211 MAX phase Nb2AlC was studied in optB86b-vdW (remark: the same as without the splitting, since it is a metal in optB86b-vdW), where its frequency of the highest optical mode at Γ with LO–TO splitting equals 640 1/cm. zircon-type YPO4 was studied in RPBE, where its frequency of the highest optical mode at Γ with LO–TO splitting equals 1115 1/cm. gurimite (Ba3V2O8) was studied in r²SCAN, where its frequency of the highest optical mode at Γ with LO–TO splitting equals 935 1/cm. Li2GeO3 in Cmc21 was studied in GGA-PBE, where its frequency of the highest optical mode at Γ with LO–TO splitting equals 853 1/cm. Ti3AlC2 in P63/mmc was studied in rev-vdW-DF2 (remark: the same as without the splitting, since it is a metal in rev-vdW-DF2), where its frequency of the highest optical mode at Γ with LO–TO splitting equals 663 1/cm. Within revPBE+D3, scheelite-type PbMoO4 (remark: D3 may have made this false) is found to have a frequency of the highest optical mode at Γ with LO–TO splitting of 871 1/cm. Within HSE06+D3, tetragonal BiOCl in P4/nmm is found to have a frequency of the highest optical mode at Γ with LO–TO splitting of 564 1/cm. As measured, ZnTe (F-43m) has a zone-centre LO phonon of 206 cm⁻¹ (ZnS structure, infrared reflectivity oscillator fit). zinc-blende ZnTe was studied in DFT-LDA, where its frequency of the highest optical mode at Γ with LO–TO splitting equals 210 1/cm and its long-wavelength LO phonon frequency ωLO equals 210 1/cm. scheelite-type BaMoO4 in I41/a was studied in RPBE, where its frequency of the highest optical mode at Γ with LO–TO splitting equals 867 1/cm. In the lab, NaBr (Fm-3m) shows a zone-centre LO phonon of 209 cm⁻¹ (infrared reflectivity oscillator fit). rock-salt NaBr in Fm-3m was studied in HSE06+D3, where its frequency of the highest optical mode at Γ with LO–TO splitting equals 221 1/cm and its long-wavelength LO phonon frequency ωLO equals 221 1/cm. In the lab, CdTe (F-43m) shows a zone-centre LO phonon of 168 cm⁻¹ (zincblende, 300 K, FIR reflectivity and Raman). Within HSE06+D3, cubic CdTe is found to have a frequency of the highest optical mode at Γ with LO–TO splitting of 175 1/cm and a long-wavelength LO phonon frequency ωLO of 175 1/cm. Within r²SCAN+D4, rock-salt NbC in Fm-3m (remark: the same as without the splitting, since it is a metal in r²SCAN+D4) is found to have a frequency of the highest optical mode at Γ with LO–TO splitting of 516 1/cm.